Simulation summary

GLLB-SC predicts that B6As5Sb (Pm, No. 6) ((100) biaxial strain, ε = -3%) has an electron effective mass of 0.32 m_0.